DFT results

FeW(PO₄)₂ (space group P2₁/m) was studied in r2SCAN+U, where its Weiss temperature θ_W equals -36 K.
Within DFT-r2SCAN, Zn3FeCr8S16 (space group R3m) is found to have a Weiss temperature θ_W of -15 K.